Computed values

- rhombohedral scandium(III) telluride (space group #166), freestanding sheet, 3 layers thick: PBE+D3(BJ) cleavage energy Ecl 0.5 J/m²
- potassium chloride, film, in (110) orientation,, t ≈ 9 Å, outermost K atoms replaced with Cs: r2SCAN electron affinity (EA) 0.4 eV
- PdAu (space group P-6m2): PBEsol average volume per atom 16 Å^3/atom
- hexagonal zinc tin nitride (space group #187), neutral interstitial H, cell size N_atoms = 32: PBE near-Fermi-level density of states (DOS, window half-width ≈ 0.4 eV) 0.051 states/eV per atom
- hexagonal silica (space group #180): LDA (remark: doubtful) hole effective mass mh* harmonically averaged over directions 2.914 m_0
- Li4ZnCdCl8 (space group F-43m): PBE+D3 aggregate shear-wave velocity VS 2.047 km s⁻¹, Debye temperature ΘD from the average sound velocity 249.7 K
- orthorhombic Na3LiAgCl3Br2 (space group #44), (1 0 0)-oriented surface, 7.9-Å-thick slab: r2SCAN+rVV10 electron affinity (EA) 2.9 eV
- Hf3Ta3BC5 (space group Cm), Ti substituting for Ta (next to 1 B and 5 C), 11.1% Ti: PBEsol near-Fermi-level density of states (DOS, window half-width ≈ 0.4 eV) 0.260 states/eV per atom
- CoNiSn4 (space group P4/mmm), Ag substituting for Ni, 1 in 4: PBEsol substitution energy E_sub 1.1 eV
- MoSSe (space group P-3m1), sheet, 1 layer: r2SCAN+rVV10 (remark: doubtful) electron affinity (EA) 4.4 eV
- rhombohedral Y2CO (space group #166), (10-10)-oriented surface, 6.0-Å-thick slab: r2SCAN near-Fermi-level density of states (DOS, window half-width ≈ 0.2 eV) 0.402 states/eV per atom
- orthorhombic HfTiSi (space group #63), (0 0 1)-oriented surface, 8.6-Å-thick slab: PBEsol work function 3.9 eV